formula  space group  case  method  remark  surface formation energy [J/m^2]
Cd4ZnSe2Te3  Imm2  (010) surface, 8.8 Å film  optB88-vdW  doubtful: it includes the strain energy of another functional's geometry  0.39